Computed values

Compound  Symmetry  Method  Remark  Average electron effective mass [m_e]
NaLi3Sr2S4  Cm  DFT (LDA)  doubtful  0.65